1. chalcopyrite-type CuPN₂: DFT-r2SCAN density 5.31 g/cc, energy above the lowest-energy combination of other phases 25 meV/atom
2. tetragonal Sr₂Ta₅Fe₄Co₂Sb₅S₂ (I4̄m2): DFT-r2SCAN density 9.43 g/cc, atomisation energy per atom 4.97 eV per atom, density of states at the Fermi level 0.024 per eV per atom
3. trigonal Sn₃TeSe₂ (P3m1): r²SCAN+rVV10 density 6.23 g/cc, energy above the lowest-energy combination of other phases 33 meV/atom, atomisation energy per atom 3.43 eV per atom
4. monoclinic Li₂NiHfO₄ (P2/m): r²SCAN+U density 6.66 g/cc, energy above the lowest-energy combination of other phases 59 meV/atom
5. orthorhombic NaScTi₁₅O₃₂ (Pmm2): B3LYP density 2.95 g/cc, energy above the lowest-energy combination of other phases 68 meV/atom
6. tetragonal RbNi₂P₂ (I4/mmm): DFT-r2SCAN density 4.47 g/cc, energy above the lowest-energy combination of other phases 35 meV/atom, atomisation energy per atom 3.93 eV per atom, density of states at the Fermi level 0.44 per eV per atom
7. MgZnAl2Sb2Te2 (P21): DFT-r2SCAN density 4.41 g/cc, energy above the lowest-energy combination of other phases 34 meV/atom
8. monoclinic ordered Mg₀.₅Cd₀.₅P₂ (Pc): DFT-r2SCAN density 3.10 g/cc, energy above the lowest-energy combination of other phases 29 meV/atom, atomisation energy per atom 3.06 eV per atom